1. Si, Fᵢ-Zn_Si pair, charge 0, Cs symmetry, local vibrational mode: the only one, mainly a stretch of Si-F: r2SCAN harmonic frequency 763 1/cm, ω_harm (64-site cell, 1 k-point) 751 1/cm, ω_harm (²⁸Si → ³⁰Si at one Si 1.64 Å from defect F) 754 1/cm